formula  symmetry  case  theory  defect formation energy [eV]
B2 ruthenium aluminide  Pm3̄m  neutral antisite Al on the Ru sublattice (Al_{Ru}), 32-atom host supercell, Al-rich regime  PBE  -1.1
S2 Sn1 Ta1  P6₃/mmc  neutral Ta vacancy (V_{Ta}), relative to the pure elements, supercell of 32 atoms  PBEsol  4.9